Simulation summary

r2SCAN meta-GGA gives HgCdSb2As2 (Pm, #6) a DOS near EF (about ±0.4 eV) of 0.307 states/eV per atom and a largest normal-mode wavenumber at the simulation cell's Brillouin-zone center of 196.8 cm-1.
MACE-MPA-0 (machine-learned potential) gives Ni2Sr2Si5Ge (Amm2, #38) a frequency of the lowest Γ-point optical mode (negative values denote imaginary frequencies) of 101.4 cm-1.
DFT-LDA gives BaRu2S4O2 (C2) an enthalpy of formation of -1.06 eV atom⁻¹.
PET-OMat-S (machine-learned potential) gives Cs4PI (C2/m) a largest normal-mode wavenumber at the simulation cell's Brillouin-zone center of 160.3 cm-1.
rSCAN gives Hf3Sb (Pm-3m) a computed bandgap energy of 0.00 eV.
MACE-MPA-0 (machine-learned potential) gives GaMo2C MAX phase (under biaxial strain of +1% in the (0001) plane) (remark: without LO-TO splitting) a highest optical phonon frequency at Γ of 380 cm-1.
DFT (PBEsol) predicts that β-LuBO3 has a Voigt–Reuss–Hill shear modulus of 66.06 GPa, a Young's modulus E in the Hill approximation of 173.6 GPa, a single-crystal elastic constant C11 of 294.0 GPa, a single-crystal elastic constant C12 of 126.5 GPa, a single-crystal elastic constant C13 of 111.2 GPa and a single-crystal elastic constant C33 of 172.0 GPa.
DFT-LDA gives ordered CdS0.25Se0.75 (R3m, #160) an average volume per atom of 26.5 Å^3/atom.
DFT (PBEsol) predicts that NaMgP (R-3m) has an average volume per atom of 21.4 Å^3/atom.
HSE06 hybrid DFT predicts that MnVNb2 (Fm-3m, #225) (remark: doubtful: a missing or small moment may come from starting with too little spin, or none; without LO-TO splitting) has a highest optical phonon frequency at Γ of 280 cm-1.
HSE06 hybrid DFT gives CdZn3Au2Pd6 (I4mm, #107) an enthalpy of formation of -0.53 eV atom⁻¹.
PET-OMat-S (machine-learned potential) predicts that AlCoIrNb (F-43m, #216) has a frequency of the lowest Γ-point optical mode (negative values denote imaginary frequencies) of 145.1 cm-1.
HSE06 hybrid DFT gives Bi4PtPd3La4 (P-43m, #215) (remark: doubtful: the gap is so narrow that the bands may be inverted) a mh* (harmonic average over directions) of 0.097 mₑ.
DFT-LDA predicts that AlGaIn2Sb4 (P-4m2, #115) (remark: without LO-TO splitting) has a highest optical phonon frequency at Γ of 315 cm-1.
MS-B86bl predicts that RhPdZn2 (P4/mmm) has an average volume per atom of 13.5 Å^3/atom.
HSE06 hybrid DFT predicts that La3As2Se (Immm) (on the lattice of La3As2S) has a computed bandgap energy of 0.00 eV.